Computed values

monoclinic In3Al2NP4 (space group Cm, No. 8); DFT (r2SCAN); cell parameter a 6.796 angstrom; lattice constant b 3.923 angstrom; unit cell dimension c 16.16 angstrom
Mg4La2PdAu (space group Amm2); hybrid DFT (HSE06); average DOS within approximately ±0.4 eV of the Fermi level 0.490 states/eV per atom